Calculated properties

fluorite CeO₂, point defect Ir_Ce by r2SCAN with HSE06 band edges (remark: spin-orbit coupling matters here, and is left out; less sure for a partly filled d or f shell; r2SCAN misplaces the host's 4f levels; a charge may not be stable; the host's gap may be too narrow) -> (+/0) charge transition level above the VBM 2.24 eV, donor ionization energy (+/0) 1.39 eV, acceptor ionization energy (0/-) 2.48 eV, (0/-) charge transition level below the CBM 1.15 eV
ZB GaAs, point defect Cu_Ga, total magnetization (μB): 2 for q = 0, 1 for q = -1 by r²SCAN (remark: depends on the cell's size; this method missed its lab check) -> acceptor ionization energy (0/-) 0.18 eV, (0/-) charge transition level below the CBM 0.78 eV [experimental value: GaAs (F-43m): defect level above the valence band = 0.14 eV (for Cu, acceptor, Ga site), defect level above the valence band = 0.19 eV (for Cu, acceptor, one of five levels)]
monoclinic HfO₂, Ti_Hf–Liᵢ complex, ground-state structure at each charge state q by DD-r2SCAN (remark: not checked against measurements) -> acceptor ionization energy (0/-) 5.31 eV, dε(0/-1)/dP, referenced to the VBM 31 meV/GPa, pressure coefficient of EC − ε(0/-1) -23 meV/GPa
intralayer interstitial H_i in unsupported monolayer GaSe by dielectric-dependent range-separated hybrid r2SCAN (remark: one charge is never the lowest in HSE06 (negative U); such values missed their lab check) -> (+/0) charge transition level above the VBM 2.30 eV, donor ionization energy (+/0) 1.44 eV, ε(+1/0) − E_vac -4.50 eV, acceptor ionization energy (0/-) 1.78 eV, (0/-) charge transition level below the CBM 1.96 eV, ε(0/-1) − E_vac -5.02 eV
alpha-quartz SiO2 in P3221, C on Si's site next to F on O's site, net spin 0 μB at charge +1 and 1 μB at charge 0, in a metastable form at charge +1 by HSE06 (remark: it has rearranged away from the named sites) -> (+/0) charge transition level above the VBM 5.00 eV, donor ionization energy (+/0) 2.83 eV
C in #227, B_C–Hᵢ complex, total magnetization (μB): 0 for q = 0, 1 for q = -1 by DD-r2SCAN (remark: the pair isn't bound at some charges) -> acceptor ionization energy (0/-) 4.20 eV, (0/-) charge transition level below the CBM 1.39 eV
Cr adatom on a freestanding 1T-phase HfS₂ monolayer by dielectric-dependent range-separated hybrid r2SCAN (remark: depends on the cell's size; a charge is only barely stable; such values missed their lab check) -> (-/2-) charge transition level above the VBM 3.02 eV, (-/2-) charge transition level below the CBM 0.03 eV, ε(-1/-2) − E_vac -4.47 eV
one additional Y atom in an H-free amorphous SiOC network with 9% C, averaged over the lowest-energy site in each cell by DD-PBE0 on r2SCAN geometries (remark: not checked against measurements; the glass is a bond-switching model; a charge between them is left out, as it didn't stay on the guest) -> (3+/+) charge transition level above the VBM 3.54 eV
MgAl₂O₄ spinel, point defect Sb_Mg by G₀W₀@r2SCAN + r2SCAN relaxation energies (remark: an unsure finite-size correction; the host's gap may be too narrow; not converged with the cell's size; not checked against measurements) -> (3+/2+) charge transition level above the VBM 2.98 eV
zinc-blende InP in #216, point defect Ge_P, total magnetization (μB): 1 for q = 0, 0 for q = -1 by HSE06 -> acceptor ionization energy (0/-) 0.27 eV, (0/-) charge transition level below the CBM 1.08 eV [experimental value: InP (zincblende, F-43m): defect level above the valence band = 210 meV, or 0.21 eV (for Ge, deep acceptor), defect level above the valence band = 210 meV (for Ge, acceptor)]
Si adatom on a freestanding 1T-phase SnS₂ monolayer by r2SCAN+rVV10+SOC (remark: at one charge the adatom has sunk in, nearly as a split interstitial; the same atoms are lower as another defect; such values missed their lab check) -> (2+/+) charge transition level above the VBM -0.06 eV, (2+/+) charge transition level below the CBM 2.02 eV, ε(+2/+1) − E_vac -7.17 eV, (+/0) charge transition level above the VBM 2.12 eV, donor ionization energy (+/0) -0.16 eV, ε(+1/0) − E_vac -4.99 eV
zinc-blende ZnTe, point defect Ni_Zn, total magnetization (μB): 2 for q = 0, 1 for q = -1 by HSE06 -> acceptor ionization energy (0/-) 1.01 eV, (0/-) charge transition level below the CBM 1.24 eV
zircon (ZrSiO₄), point defect V_Si, total magnetization (μB): 1 for q = -3, 0 for q = -4 by HSE06 (remark: one charge is never the lowest (negative U)) -> (3-/4-) charge transition level above the VBM 2.78 eV, (3-/4-) charge transition level below the CBM 3.68 eV
α-TeO₂ in #92, point defect Mn_Te by G₀W₀@r2SCAN + r2SCAN relaxation energies (remark: less sure for a partly filled d or f shell; the host's gap may be too narrow; not converged with the cell's size; not checked against measurements) -> (3+/2+) charge transition level above the VBM 0.68 eV
hexagonal CdSe, point defect K_Cd by r2SCAN+rVV10 with HSE06 band edges + a polaron self-interaction correction (remark: spin-orbit coupling matters here, and is left out; this method missed its lab check) -> acceptor ionization energy (0/-) 0.52 eV, (0/-) charge transition level below the CBM 1.06 eV
single Ga interstitial in low-density amorphous SiO₂, averaged over the lowest-energy site in each cell by PBEsol on r2SCAN geometries (remark: not checked against measurements; the glass is a bond-switching model; inside a band) -> (2+/+) charge transition level above the VBM -0.58 eV
GaAl₃P₄ in #215, point defect Pb_Al, ordered alloy by DD-RSH-CAM (remark: spin-orbit coupling matters here, and is left out; a lower state may be missing; a charge may not be stable; this method missed its lab check) -> acceptor ionization energy (0/-) 2.39 eV, (0/-) charge transition level below the CBM 0.07 eV
C-type La₂O₃, point defect C_La, substitutional on Wyckoff letter d (multiplicity 24), surrounded by 6 oxygen atoms averaging 2.45 Å away by DD-RSH-CAM (remark: r2SCAN misplaces the host's 4f levels; a lower state may be missing; the host's gap may be too wide; this method missed its lab check) -> (+/-) charge transition level above the VBM 4.63 eV, (+/-) charge transition level below the CBM 1.58 eV
Co atom dissolved interstitially in amorphous GeO₂, averaged over the lowest-energy site in each cell by r2SCAN+rVV10 on r2SCAN geometries (remark: not checked against measurements; a learned potential made the glass) -> (2+/0) charge transition level above the VBM 2.23 eV
rhombohedral LaAlO₃ in #167, point defect Pd_La by DD-RSH-CAM (remark: less sure for a partly filled d or f shell; r2SCAN misplaces the host's 4f levels; the host's gap may be too wide) -> (+/0) charge transition level above the VBM 1.34 eV, donor ionization energy (+/0) 5.08 eV, acceptor ionization energy (0/-) 2.14 eV, (0/-) charge transition level below the CBM 4.28 eV, (-/2-) charge transition level above the VBM 3.10 eV, (-/2-) charge transition level below the CBM 3.32 eV
PbZrO3 in Pbam, Fe on Zr's site by r2SCAN with HSE06 band edges (remark: less sure for a partly filled d or f shell; a charge may not be stable; the host's gap is unsure; this method missed its lab check) -> (+/0) charge transition level above the VBM 0.68 eV, donor ionization energy (+/0) 3.18 eV, acceptor ionization energy (0/-) 0.84 eV, (0/-) charge transition level below the CBM 3.01 eV, (2-/3-) charge transition level above the VBM 3.65 eV, (2-/3-) charge transition level below the CBM 0.21 eV
rock-salt MgO, N_O–Ti_Mg complex, ground-state structure at each charge state q by DD-r2SCAN (remark: not checked against measurements) -> (+/0) charge transition level above the VBM 4.92 eV, dε(+1/0)/dP, referenced to the VBM 10 meV/GPa, pressure coefficient of EC − ε(+1/0) 55 meV/GPa
orthorhombic Sb₂Se₃ in #62, point defect Bᵢ by G₀W₀@r2SCAN + r2SCAN+rVV10 relaxation energies (remark: a lower state may be missing; not converged with the cell's size; not checked against measurements) -> (3+/+) charge transition level above the VBM 0.45 eV
paraguanajuatite (Bi₂Se₃), point defect Sn_Bi by DD-RSH-CAM (remark: spin-orbit coupling matters here, and is left out; this method missed its lab check) -> (+/-) charge transition level above the VBM 0.45 eV, (+/-) charge transition level below the CBM 0.29 eV
tetragonal perovskite BaTiO₃, point defect B_Ba by HSE06 + a hydrogenic model with r2SCAN's band mass (remark: the perfect host is probably unstable at 0 K; the host's gap is unsure; this method missed its lab check) -> (+/0) charge transition level above the VBM 3.35 eV, donor ionization energy (+/0) 0.00 eV
ferroelectric LiNbO₃ in #161, point defect Br_O by HSE06 (remark: a lower state may be missing; the host's gap is unsure; this method missed its lab check) -> (5+/+) charge transition level above the VBM 1.75 eV, (5+/+) charge transition level below the CBM 3.38 eV
Al₇BN₈ in #8, point defect Cᵢ, ordered alloy by r2SCAN with HSE06 band edges (remark: a lower state may be missing; the host's gap may be too narrow) -> (2+/+) charge transition level above the VBM 2.45 eV, (2+/+) charge transition level below the CBM 2.64 eV, (+/0) charge transition level above the VBM 2.76 eV, donor ionization energy (+/0) 2.33 eV
Aurivillius-phase strontium bismuth tantalate in #36, iridium replacing bismuth by HSE06 (remark: spin-orbit coupling matters here, and is left out; less sure for a partly filled d or f shell; a charge may not be stable; the host's gap is unsure) -> acceptor ionization energy (0/-) 3.14 eV, (0/-) charge transition level below the CBM 0.62 eV, (-/2-) charge transition level above the VBM 3.29 eV, (-/2-) charge transition level below the CBM 0.46 eV
HfSiO4 in I41/amd, Ti on Hf's site next to interstitial H, in its lowest form at each charge by HSE06 (remark: the pair may not be bound; not checked against measurements) -> (0/2-) charge transition level above the VBM 5.26 eV, dε(0/-2)/dP, referenced to the VBM 7 meV/GPa, pressure coefficient of EC − ε(0/-2) 17 meV/GPa
wurtzite ZnO, Ga_Zn–N_O complex, ground-state structure at each charge state q by DD-r2SCAN (remark: not checked against measurements) -> (+/0) charge transition level above the VBM 1.08 eV, dε(+1/0)/dP, referenced to the VBM -17 meV/GPa, pressure coefficient of EC − ε(+1/0) 32 meV/GPa
single Zr atom adsorbed on a suspended 2H-MoTe₂ monolayer by HSE06 (remark: the same atoms are lower as another defect; such values missed their lab check) -> acceptor ionization energy (0/-) 1.39 eV, (0/-) charge transition level below the CBM 0.18 eV, ε(0/-1) − E_vac -3.82 eV
an adatom of Ta on free-standing monolayer 2H-WS2 by dielectric-dependent range-separated hybrid r2SCAN (remark: a charge is only barely stable; such values missed their lab check) -> (2+/+) charge transition level above the VBM 0.00 eV, (2+/+) charge transition level below the CBM 2.93 eV, ε(+2/+1) − E_vac -6.43 eV